ωB97X-D3(BJ) predicts that gaseous FeF2(CO)⁺ (sextet, cation of: carbonyldifluoroiron) has a centre-to-ligand Fe–F distance of 1.707 angstrom, an internuclear separation R(Fe–C) of 2.223 angstrom, a smallest C–Fe–F bond angle of 113 deg, a largest carbon–iron–fluorine bond angle of 114 deg and an angle F-Fe-F of 133 deg.